DFT results

| Compound | Symmetry | System | Functional | Remark | Result |
|---|---|---|---|---|---|
| Co2PdNi2 | C2/m | - | PET-OMat-S (machine-learned potential) | without LO-TO splitting | highest Γ-point phonon frequency 258 cm-1 |
| ordered Cd0.4Zn0.6Te | I-4m2 | - | PET-OMat-S (machine-learned potential) | - | lowest optical-branch frequency at the BZ center (negative for an imaginary mode) 33.34 cm-1 |
| RhCo2Ni | Pmm2 | +1.5% biaxial strain in the (001) plane | LDA | - | magnetic moment per atom 1.1 μB per atom |
| BaO6Ru2Sr | Imm2 | uniaxial strain ∥ [001]: -0.75% | r2SCAN | - | DOS within ~0.2 eV of EF 0.244 states/eV per atom; electron spin polarization in an energy window around EF -83.24 %; highest spin moment of any atom 1.406 μ_B; energy relative to the unstrained structure 0.540 meV/atom; longitudinal stress in uniaxial tension (+) or compression (−) -1.697 GPa |